First-principles data

* rutile SnO2 (P42/mnm, #136), uniaxially strained by -2% along [001]: rigid-ion Morse (force field) energy relative to the unstrained cell 5.432 meV/atom, uniaxial stress, positive in tension -7.313 GPa
* MgCd7C4 (P-43m): HSE calculated band gap 0.00 eV
* Mo2W3C5 (Amm2), on the lattice of Ta2W3C5: r²SCAN+D3(BJ) density of states within about 0.2 eV of the Fermi level 0.171 states/eV per atom
* K2H2SSe (Pm, #6): WC mean electron mass 0.36 m_e
* Li2CaSiS4 (I-42m): GGA-PBEsol static permittivity 11.8
* Mg2BaN2 (P-3m1, #164): HSE lowest optical phonon at the zone centre (negative if imaginary) 86.52 cm⁻¹
* NiSi2P3 (Imm2, #44), under uniaxial strain of +3% in the [100] direction, other dimensions fixed: MACE-MPA-0 (machine-learned potential) lowest optical phonon at the zone centre (negative if imaginary) 103.6 cm⁻¹
* B7P4Sb3 (R3m, #160): vdW-DF-cx (remark: doubtful: the gap is so narrow that the bands may be crossed or inverted) calculated smallest direct gap 1.036 eV